| formula | space group | system | theory | result |
|---|---|---|---|---|
| HgAlSbTe | #160 | - | PBEsol | lowest Γ-point phonon frequency excluding acoustic modes (imaginary reported as negative) 27.49 cm^-1 |
| ruthenium (Ru) | - | -1.5% uniaxial strain along [0001] | GFN1-xTB (tight binding) | lowest Γ-point phonon frequency excluding acoustic modes (imaginary reported as negative) 165.7 cm^-1 |
| AlBAs2 | R3m | at 15 GPa | CHGNet 0.3.0 (machine-learned potential) | lowest Γ-point phonon frequency excluding acoustic modes (imaginary reported as negative) -33.12 cm^-1 |
| Ti2W3 | #166 | - | LDA | lowest Γ-point phonon frequency excluding acoustic modes (imaginary reported as negative) 151.7 cm^-1 |
| Cs2ScInI4Br2 | #2 | - | r2SCAN | lowest Γ-point phonon frequency excluding acoustic modes (imaginary reported as negative) 15.96 cm^-1; average high-frequency dielectric constant 4.102; long-wavelength refractive index n∞ averaged over polarisation directions 2.025 |
| Mg2LaHgP3 | #194 | -1.2% uniaxial strain along [11-20] | r2SCAN | lowest Γ-point phonon frequency excluding acoustic modes (imaginary reported as negative) 22.10 cm^-1 |
| Ti6Sn2O | #225 | - | PET-OMat-S (machine-learned potential) | lowest Γ-point phonon frequency excluding acoustic modes (imaginary reported as negative) 101.4 cm^-1 |
| hcp nickel | #194 | +3% shear strain between [1-100] and [11-20] | r2SCAN | lowest Γ-point phonon frequency excluding acoustic modes (imaginary reported as negative) 104.5 cm^-1 |
| InGa5P3Sb3 | P3m1 | - | r2SCAN | lowest Γ-point phonon frequency excluding acoustic modes (imaginary reported as negative) 28.13 cm^-1 |
| delafossite YCuO2 | #166 | +1.5% shear strain between [11-20] and [1-100] | r2SCAN | lowest Γ-point phonon frequency excluding acoustic modes (imaginary reported as negative) 122.2 cm^-1 |
| Pt6GaSb | #225 | - | PET-OMat-S (machine-learned potential) | lowest Γ-point phonon frequency excluding acoustic modes (imaginary reported as negative) -47.31 cm^-1 |
| NaBiHf2O6 | #44 | - | MACE-MPA-0 (machine-learned potential) | lowest Γ-point phonon frequency excluding acoustic modes (imaginary reported as negative) -30.66 cm^-1 |
| KNaCdS2 | #13 | on the lattice of KAgCdS2 | r2SCAN | lowest Γ-point phonon frequency excluding acoustic modes (imaginary reported as negative) -82.05 cm^-1; average high-frequency dielectric constant 4.051; long-wavelength refractive index n∞ averaged over polarisation directions 2.013 |
| Ag5In | P-62m | - | r2SCAN | lowest Γ-point phonon frequency excluding acoustic modes (imaginary reported as negative) 65.49 cm^-1 |
| Au2AgCu | #123 | - | PET-MAD-S 1.6 (machine-learned potential) | lowest Γ-point phonon frequency excluding acoustic modes (imaginary reported as negative) 61.54 cm^-1 |
| Mo2Pt3Ag3 | #38 | - | PBEsol | lowest Γ-point phonon frequency excluding acoustic modes (imaginary reported as negative) 66.71 cm^-1 |